DFT results

compound, system, theory, ZPE correction to the activation energy from the adsorbed state [eV], transition-state ZPVE relative to that of the separated reactants [eV], ΔE_ZPE of adsorption into the pre-reaction state [eV], ZPE(separated products) − ZPE(separated reactants) [eV]
α-cristobalite SiO2(101) slab terminated by 4.9 single Si–OH groups per nm² of surface, "etch step (*CH2)Si(CH3)3 + HCl(g) → *CH3 + SiCl(CH3)3(g) (HCl breaking the last Si-C back bond), cell area 1.63 nm²", r²SCAN+rVV10, 0.04, 0.11, 0.07, 0.11